Computed values

an N vacancy near the interface of Si3N4 on the polar faces of Al0.25Ga0.75N (1.2 Å into the amorphous Si3N4 from interface 1, the metal face, (0001), of Al0.25Ga0.75N against Si3N4) was studied in HSE06 (remark: one site in one model; this method missed its lab check), where its energy of the +3/+1 transition level relative to the valence-band edge of Al0.25Ga0.75N equals 1.03 eV, its energy of the +1/0 transition level relative to the valence-band edge of Al0.25Ga0.75N equals 2.93 eV and its energy of the 0/-1 transition level relative to the valence-band edge of Al0.25Ga0.75N equals 3.15 eV. Within RPBE//rev-vdW-DF2, HI adsorbed on Si-terminated IrSi(011) (axes b < a < c) precovered with 8.9 I per nm² (1.57 nm² cell) (remark: the same calculation in rev-vdW-DF2 missed its lab check on clean surfaces; an adsorbed state may be short-lived; it binds differently on the clean surface) is found to have a coverage-induced change in adsorption energy from the clean surface (positive if weaker) of -0.01 eV. Within r²SCAN-D4/SMD//B3LYP-D4, the aqueous cleavage of the Si-O bond of Si(OSiH3)2(OH)-OH (a cluster model of SiO2) by H2PO4⁻ (3 further explicit waters, etchant at 1 mol/L, associative path) (remark: this method missed its lab check) is found to have a Gibbs energy of activation at 25 °C taken as the largest increase from the reactants or any preceding minimum of 42.6 kJ/mol and a base-10 logarithm of the per-bond Eyring rate in s⁻¹ at 25 °C and an etchant concentration of 1 mol L⁻¹ of 5.3. An ordered monolayer of the phosphonic acid C2H7O3P (R-PO(OH)2 → RPO3H* + ½ H2, R = ethyl) on clean Ni(111) (4.81 molecules per nm², 1 per cell) was studied in optB88-vdW on rev-vdW-DF2 geometries (remark: this kind of calculation missed its lab check; such changes were mostly too negative; noisy by about 0.05 eV), where its Φ_coated − Φ_uncoated equals -1.24 eV. SiH3CH3 on Ru/Si-terminated CsCl-type RuSi(110) precovered with 14.4 Si atoms per square nanometre (0.97 nm² cell) was studied in r²SCAN+rVV10//rev-vdW-DF2 (remark: the same calculation in rev-vdW-DF2 missed its lab check on clean surfaces), where its E_ads (negative if bound) equals -0.30 eV. Within r²SCAN+rVV10//rev-vdW-DF2, the reaction Ir(hfac)* + O* → Ir* + CF3C(O)2CHC(CF3)O* on Ir(100) (hfac: hexafluoroacetylacetonate) (remark: the same calculation in rev-vdW-DF2 missed its lab check; only an estimate, as no saddle converged) is found to have a barrier height from the separately adsorbed reactants of 1.60 eV. An ordered monolayer of the carboxylic acid C19H38O2 (R-COOH → RCOO* + H*, R = octadecyl, H* on a surface anion) on clean rutile SnO2 (110) surface (4.66 molecules per nm², 2 per cell) was studied in rev-vdW-DF2 (remark: this kind of calculation missed its lab check; sensitive to the slab's thickness; such changes were mostly too negative; not every molecule is bonded to the surface; protons moved, so the layer isn't quite the equation's product), where its WF shift vs. uncoated substrate (flat-band vacuum-level step) equals -2.09 eV. Within HSE06 on r²SCAN+rVV10 geometries, polar o-Hf0.5Zr0.5O2 co-doped on the cation sublattice with Y (6.25%) and P (6.25%) (stress-free, one quasi-random Hf14Zr14Y2P2O64 cell, uniform polarization reversal with oxygen crossing the cation planes, through Pbcm) is found to have a calculated bandgap energy (at the transition state) of 5.23 eV.